DFT results

[BEEF-vdW] NbRuCoPt in Pmmm, -1.5% biaxial strain parallel to (001): density of states within about 0.2 eV of the Fermi level = 0.690 states/eV per atom, mean Fermi velocity = 3.962 10⁵ m/s, energy relative to the unstrained cell = 9.341 meV/atom, mean in-plane stress, positive in tension = -7.031 GPa
[r2SCAN] TiTaCo4Ag2 in P-4m2 (remark: doubtful: the cells may be in different spin or electronic states, so their differences needn't come from the stated change): density of states within about 0.2 eV of the Fermi level = 0.430 states/eV per atom, spin polarisation near the Fermi level = -73.90 %, largest spin moment on one atom = 0.869 μB
[LAK] RuCoIr6 in P4/mmm, external pressure of 5 GPa: density of states within about 0.2 eV of the Fermi level = 1.025 states/eV per atom
[PBEsol+SOC] YCoMn in Pmma: density of states within about 0.2 eV of the Fermi level = 1.163 states/eV per atom
[r2SCAN+SOC] Zr3B2 in P4/mbm: density of states within about 0.2 eV of the Fermi level = 1.000 states/eV per atom
[r2SCAN] In4Cd3 in R-3m, at 1.5 GPa: density of states within about 0.2 eV of the Fermi level = 0.398 states/eV per atom
[vdW-DF-cx] MoNiAg2Al6 in Amm2: density of states within about 0.2 eV of the Fermi level = 0.336 states/eV per atom
[HSE06] TaPtS3Se in P3m1: density of states within about 0.2 eV of the Fermi level = 0.276 states/eV per atom
[PBEsol] IrPd2 in I4/mmm, external pressure of 4 GPa: density of states within about 0.2 eV of the Fermi level = 1.734 states/eV per atom, mean Fermi velocity = 3.297 10⁵ m/s
[vdW-DF2] silver indium disulfide in R-3m: density of states within about 0.2 eV of the Fermi level = 0.171 states/eV per atom, mean Fermi velocity = 2.607 10⁵ m/s
[r2SCAN] In3B2NAs4 in Imm2: density of states within about 0.2 eV of the Fermi level = 0.157 states/eV per atom
[WC] RuMo3 in P21/m: density of states within about 0.2 eV of the Fermi level = 0.950 states/eV per atom
[r2SCAN+D3(BJ)] CuAgIrBr6 in R3: density of states within about 0.2 eV of the Fermi level = 0.688 states/eV per atom, spin polarisation near the Fermi level = -77.08 %, largest spin moment on one atom = 0.387 μB
[TM] TaPt6Pb in P4/mmm: density of states within about 0.2 eV of the Fermi level = 0.530 states/eV per atom
[PBEsol] WPd2Pt in I4/mmm, +4.5% biaxial strain parallel to (001): density of states within about 0.2 eV of the Fermi level = 0.779 states/eV per atom, mean Fermi velocity = 3.672 10⁵ m/s, energy relative to the unstrained cell = 61.00 meV/atom, mean in-plane stress, positive in tension = 12.93 GPa
[BEEF-vdW] PdNi3B2 in Fmm2, uniaxial strain ε = +1% along [100]: density of states within about 0.2 eV of the Fermi level = 0.584 states/eV per atom, energy relative to the unstrained cell = 0.605 meV/atom, uniaxial stress, positive in tension = 2.164 GPa
[LDA] La4Zn2Al in R-3m: density of states within about 0.2 eV of the Fermi level = 0.982 states/eV per atom
[PBEsol] FeIrMnGa in F-43m: density of states within about 0.2 eV of the Fermi level = 0.817 states/eV per atom, mean Fermi velocity = 2.871 10⁵ m/s, spin polarisation near the Fermi level = -23.94 %, shear modulus (Hill average) = 70.52 GPa, Young's modulus (Hill average) = 189.0 GPa, elastic constant C11 = 230.2 GPa
[PBEsol] CaPdSn2 in Cmcm: density of states within about 0.2 eV of the Fermi level = 0.346 states/eV per atom
[rev-vdW-DF2+SOC] ZrPt2SSe5 in P3m1: density of states within about 0.2 eV of the Fermi level = 0.162 states/eV per atom
[PBEsol] TiNb2Mo4 in R3m: density of states within about 0.2 eV of the Fermi level = 1.086 states/eV per atom
[LDA] PtAl in R-3m: density of states within about 0.2 eV of the Fermi level = 0.265 states/eV per atom, mean Fermi velocity = 9.846 10⁵ m/s
[HISS] Ta4IrZn3 in Pmmm: density of states within about 0.2 eV of the Fermi level = 0.326 states/eV per atom, shear modulus (Hill average) = 86.14 GPa, Young's modulus (Hill average) = 226.0 GPa, Poisson's ratio (Hill average) = 0.312, longitudinal speed of sound in a polycrystal = 4.636 km/s, transverse speed of sound in a polycrystal = 2.425 km/s
[r2SCAN] rock-salt cadmium(II) selenide, +1.8% [110]/[001] shear strain (remark: doubtful: the average over energy may be far from the value at the Fermi level itself, and can even change the other way): density of states within about 0.2 eV of the Fermi level = 0.162 states/eV per atom